Simulation summary

crystal	system	theory	remark	ω_max of the defect (harmonic, host fixed) [1/cm]	net atomic charge of that F from Bader analysis [e]
F_i in low-density a-InGaZnO4 (ρ = 5.53 g/cm³)	charge -1, as a fluoride ion, with F bonded to In at 2.20 Å, In at 2.20 Å, Zn at 2.30 Å	r²SCAN	a learned potential made the glass	348	-0.80